Computed values

At the rev-vdW-DF2 level, the band of the bend of CH bonded to two C (the 9th highest in wavenumber of 9 such; one mode per cell) at the reacting site after the step O-H* + SiPh(OMe)3 → O-SiPh(OMe)2* + MeOH on hydroxylated α-Al2O3(0001) surface with 15.3 bridging OH groups per nm² (1.4 nm² surface cell) (remark: such values missed their lab check in r2SCAN+rVV10; the product may have lower forms) shows a harmonic normal-mode frequency of 692 cm^-1.
At the r²SCAN ΔSCF on HSE06 geometries level, an added S atom (bonded to 1 H at 1.34 Å and 1 Si at 2.11 Å with an angle of 95°; 2.8 Å into the amorphous SiO2 from the interface) at a Si dangling bond (backed by two O and one Si) with added SH (charge 0; 2.1 Å into the amorphous SiO2 from the interface) in a stack of SiO2 layer on the (110) surface of silicon (remark: atoms' shifts narrowly missed their lab check; one small model of the interface) shows a S 2p3/2 BE (vs. Si VBM, calibrated to one measured peak) of 162.54 eV.
According to hybrid DFT (HSE06), Al_i in quartz-type GeO2 (minimum-energy geometry along the jump path) (remark: a rival form or path lies close; not checked against measurements) has a lowest eigenvalue of the elastic dipole tensor in charge state +3, with the Fermi level at the VBM (positive for lattice expansion) of -2.1 eV, a middle of the three eigenvalues of the elastic dipole P, charge state q = +3, Fermi level pinned at the VBM, P > 0 for expansion of -0.5 eV and a highest elastic dipole principal value for the defect with charge +3, Fermi level at the top of the valence band (expansion positive) of 1.4 eV.
According to hybrid DFT (HSE06), Tc on Ga's site in zinc-blende GaAs in F-43m (net spin 1 μB at charge +1 and 0 μB at charge 0) (remark: such energies were too low in their lab check) has a vertical emission energy for radiative capture of an electron by the defect in charge state +1 of 1.14 eV, an E_opt (vertical), electron photoionization to the conduction band from charge 0 of 1.29 eV, a vertical luminescence energy for valence-band hole capture, initial defect charge 0 of 0.06 eV and a vertical absorption energy for exciting a valence band electron to the defect at charge +1 of 0.21 eV.
According to r²SCAN+rVV10, the band of the torsion of OH bonded to Si (2 modes per cell) at the reacting site after the step O-H* + MoO2Cl2 → O-MoO2Cl* + HCl on Si0.5Ge0.5(100) in which the dimer Si carries OH and the dimer Ge carries H, alternating sides along the row (1.2 nm² surface cell) (remark: one random arrangement of the alloy; the product may have lower forms) has a min. harmonic freq. in the band of 406 cm^-1 and a harmonic wavenumber of the highest mode in the band of 428 cm^-1.
According to DFT (PBEsol), the band of the bend of OH bonded to Si (the higher in wavenumber of 2 such; one mode per cell) at the reacting site after the step Zn-O-H* + Hf(NMe2)4 → Zn-O-Hf(NMe2)3* + HNMe2 (earlier: ZnMe2 binds at O-H and loses Me as CH4, then H2O replaces the grafted group's Me with OH, releasing CH4) on α-cristobalite SiO2(101) with a single-silanol density of 4.9 nm⁻² (1.6 nm² surface cell) (remark: such values missed their lab check in r2SCAN+rVV10; the product may have lower forms) has a harmonic normal-mode frequency of 1187 cm^-1.
According to hybrid DFT (HSE06), S on O's site next to a vacancy of Ga in beta-Ga2O3 in C2/m (on the Ga site with 4 O neighbours at a mean 1.84 Å and the O site with 3 Ga neighbours at a mean 1.91 Å, net spin 0 μB at charge -1 and 1 μB at charge -2, in a metastable form at charge -1) (remark: the same atoms are lower as another defect; a lower electronic state was found; one charge is never the lowest (negative U); one vibration describes it poorly; the host also self-traps holes; such barriers missed their lab check, and real ones can be far lower) has a classical hole capture barrier at charge -2 from the configuration coordinate diagram of 0.17 eV.
According to ωB97M-V//ωB97X-D3(BJ), the gas-phase dissociation Nb(O)HEt2 → Nb(O)Et2 + H (remark: not checked against measurements) has a dissociation energy at 0 K of 3.02 eV.
At the PBEsol at r²SCAN's lattice level, Ga on Hf's site next to Si on Hf's site in HfZrO4 in Pc (polar orthorhombic phase, Hf and Zr in alternate (001) planes, charge -1, C1 symmetry) shows an interatomic distance d_Si–O from the defect Si, averaged over 4 adjacent O atoms of 1.673 Å.
At the DFT (r2SCAN) level, Sn at the Σ13 symmetric tilt grain boundary of hcp Ru with boundary plane (31-40) and tilt axis [0001] (Ru substitutional site, 0.6 Å off the boundary plane, 1 solute/0.83 nm²) (remark: this method missed its lab check) shows a segregation energy relative to a substitutional site in bulk Ru (negative = favorable segregation) of -0.63 eV.
According to r²SCAN+rVV10, HfS2 (P-3m1) with P on 5.56% of the S sites (1.7×10²¹ cm⁻³) (bulk vdW solid, neutral dopant array, undoped-host lattice parameters from r2SCAN+rVV10, site point group 3m) (remark: not checked against measurements) has a mean nearest-neighbour distance of phosphorus of 2.558 Å, a shift of P away from its nominal lattice site of 0.07 Å and an average first-nearest-neighbor (1NN) distance at the host site prior to substitution of 2.539 Å.
According to r²SCAN+rVV10, the etch step CH2F2(g) → CH2F (on 1 O and 1 Sr) + F (on 2 Sr), with the surface's Ti-O and Sr-O parted (CH2F2 breaking its C-F bond) on clean SrO-terminated (001) surface of tetragonal SrTiO3 (1.21 nm² supercell) has a net Bader charge on the reacting Sr atom at the saddle point of 1.63 e, a net Bader charge on the reacting O atom at the saddle point of -1.23 e, a net Bader charge on the reacting C atom at the saddle point of 0.87 e and a net Bader charge on the reacting F atom at the saddle point of -0.64 e.
At the DD-PBE0 on HSE06 geometries level, Ti on Hf's site next to Zr on Hf's site in monoclinic HfO2 in P21/c (charge +1, spin 1/2, about C1 symmetry, nucleus: O with 3 Hf at 2.15 to 2.24 Å and 1 Ti at 2.24 Å, 2.83 Å from the atom with the most spin) shows an isotropic part of the ¹⁷O hyperfine tensor of -3.14 MHz, an anisotropic ¹⁷O hyperfine coupling constant b (A∥ = a + 2b) of -3.41 MHz, a quadrupolar coupling constant χ of oxygen-17 of -1.66 MHz and a ∫(ρ↑ − ρ↓) dV over the atom's Voronoi cell of 0.018 electrons.
According to optB88-vdW//rev-vdW-DF2, atomic Pt adsorbed on Si-terminated PtSi(011) (axes b < a < c) precovered with 10.1 Si per nm² (1.58 nm² cell) (remark: the same calculation in rev-vdW-DF2 missed its lab check on clean surfaces; the surface itself rearranges) has a formation energy, Pt(s) reference of -1.11 eV and a weakening of adsorption relative to the clean surface (positive if weaker) of -1.60 eV.
According to DFT (r2SCAN), a Ga atom (bonded to 4 O; 3.43 Å from the defect) at an O vacancy (charge 0; the missing O was bonded to 1 Ga and 3 Zn; nearest metals Zn at 1.5 Å, Ga at 2.2 Å, Zn at 2.4 Å, Zn at 2.6 Å and Ga at 3.1 Å) in amorphous In-Ga-Zn oxide (In:Ga:Zn = 1:3:6) (remark: such values missed their lab check; a learned potential made the glass; it may ionize in a larger cell) has a ⁷¹Ga quadrupolar coupling constant C_Q of -14.0 MHz and an asymmetry parameter of the nuclear quadrupole interaction of 0.46.
At the r²SCAN-D4//ωB97X-D3(BJ) level, gaseous BCl2(NiPr2) (name: dichloro(diisopropylamino)borane) (remark: not checked against measurements; the ion is at best metastable) shows an anion VDE of 1.59 eV.
According to r²SCAN+rVV10//rev-vdW-DF2, the sublimation Ga2(tBu)4(CH5N2)2(s) → Ga2(tBu)4(CH5N2)2(g) (CH5N2 has SMILES C[N-]N) (molecular crystal, space group P21/c, 2 formula units per primitive cell, hypothetical packing copied from the Al analogue, an ordered model of a disordered crystal) (remark: the same calculation in rev-vdW-DF2 missed its lab check on differences between like compounds) has an electronic energy change on sublimation (no vibrational terms) of 136.5 kJ/mol and a sublimation enthalpy ΔH_sub at 298 K of 134.1 kJ/mol.
According to G0W0@ωB97X-D3(BJ)//ωB97X-D3(BJ), gaseous TiF4(AsH3) (name: (arsine)tetrafluorotitanium) (remark: not checked against measurements) has a vertical ionization energy from occupied level 7 (counted from the HOMO, degenerate levels as one) of 21.8 eV and a vertical ionization energy from occupied level 8 (counted from the HOMO, degenerate levels as one) of 36.0 eV.
According to DD-RSH-CAM, interstitial Cl in ZrSiO4 in I41/amd (remark: a lower state may be missing; this method missed its lab check on levels) has a zero-phonon line for electron capture in charge state 0 of 4.25 eV, a Franck–Condon relaxation energy on electron trapping by the 0 charge state of 1.94 eV, a mean phonon energy of the q → q − 1 electron-capture transition with q = 0 of 62 meV, a lower bound on the Huang–Rhys factor S for electron capture in charge state 0 of 31.5, a classical NMP barrier (e⁻ capture, initial charge state 0) of 0.69 eV and an emission peak energy for radiative electron capture in charge state 0 of 2.31 eV.
According to DD-r²SCAN, La_Hf in zircon-type HfSiO4 (total magnetization (μB): 2 for q = +1, 1 for q = 0) (remark: such values missed their lab check) has a vertical emission energy for radiative capture of an electron by the defect in charge state +1 of 5.80 eV, an E_opt (vertical), electron photoionization to the conduction band from charge 0 of 8.54 eV and a vertical absorption energy for exciting a valence band electron to the defect at charge +1 of 2.79 eV.
At the r²SCAN on HSE06 geometries level, vanadium (V, which isn't a vacancy) on Si's site next to a vacancy of C in 4H-SiC in P63mc (4H polytype, charge -2, spin 1/2, on the hexagonal site of C and the quasi-cubic site of Si, about Cs symmetry, nucleus: C with 4 Si at 1.88 to 1.91 Å, 2.85 Å from the atom with the most spin) (remark: in a test radical the isotropic part was over 25% off the all-electron value) shows a carbon-13 contact hyperfine coupling of -11.2 MHz and a dipolar part of the ¹³C hyperfine interaction, (A∥ − A_iso)/2 of -0.71 MHz.
At the TASK on r²SCAN geometries level, Ti-doped GaN (P63mc, 2.78% of Ga sites substituted, 1.2×10²¹ cm⁻³) (periodic neutral dopants, r2SCAN lattice of the undoped material, dopant site symmetry m, SOC not included) (remark: not checked against measurements; another form is close in energy, and other methods may prefer it; dopant states pin the Fermi level, so the carrier count is an estimate) shows an average energy of the third-lowest majority-spin Ti-d-derived state in the conduction band, referenced to the valence band maximum of 4.97 eV, a bottom of the third-lowest majority-spin Ti d level in the conduction band (above the valence band edge) of 4.49 eV, a top of the third-lowest majority-spin Ti d level in the conduction band (above the valence band edge) of 5.29 eV, a fractional occupation of the third-lowest majority-channel Ti d state in the conduction band of 0.0 % and a share on Ti of the third-lowest majority-spin Ti d level in the conduction band of 56 %.
At the DFT (r2SCAN) level, N on Se's site next to Re on W's site in 2H-WSe2 in P63/mmc (2H polytype, at the measured lattice, charge 0) shows a 2-atom average of the Se net atomic charge (Bader) at 4.2 Å from the defect center of -0.56 e and a Bader effective charge of an individual W atom at a distance of 4.2 Å from the defect center of 1.11 e.
According to DFT (r2SCAN), ZrN in Fm-3m (under a constant hydrostatic tension of 2 GPa, in tension along [100], other stresses relaxed, stress and strain counted from the hydrostatic state) (remark: past the first instability in r2SCAN) has a bond distance r_Zr–N (bond with the largest elongation, ε_tensile = 10%) of 2.529 Å, a bond distance r_Zr–N (bond with the largest elongation, ε_tensile = 12.5%) of 2.586 Å and a bond distance r_Zr–N (bond with the largest elongation, ε_tensile = 15%) of 2.644 Å.